DFT results

Crystal & Symmetry & Case & Functional & Result \\
\hline
Ni2AlO4 & Fd-3m & - & DFT-PBE & volume 9.7 Å³ per atom \\
SnPbHf$_{2}$O$_{6}$ & Amm2 & - & DFT-PBEsol & directional harmonic mean hole mass ⟨1/m$_{h}$*⟩⁻¹ 0.503 mₑ \\
Na$_{2}$AgFeO$_{3}$ & P2$_{1}$/c & - & PBE+U & largest local magnetic moment (spin contribution) 4.160 Bohr magnetons \\
In$_{2}$Ga$_{2}$SeTe$_{3}$ & Fmm2 & +4.5% uniaxial strain along [010] & DFT-PBE & average Poisson strain -0.861 % \\